[r²SCAN+rVV10 on rescaled r²SCAN geometries] Hf (P63/mmc), interstitial F, most stable site, F next to 6 Hf, F taken from HF with release of H2 (remark: not checked against measurements): heat of solution without zero-point correction = -1.20 eV, E_sol incl. r2SCAN ZPE = -1.27 eV